Computed values

Bi2SbTe (R-3m), (11-20) surface, 13.8 Å film; PBEsol (remark: doubtful); density of states within about 0.2 eV of the Fermi level 0.296 states/eV per atom
TaWSe4 (Pmma); r²SCAN+rVV10; lattice constant a 12.98 Å; lattice constant b 3.379 Å; lattice constant c 5.854 Å; density 8.801 g/cm³; mean distance to the nearest neighbour 2.547 Å; mean spacing of the layers 6.492 Å; vs lab value: W0.50Ta0.50Se2 (alloy, CdCl2 type, R-3m): density 8.999 g/cm³ (powder, X-ray density)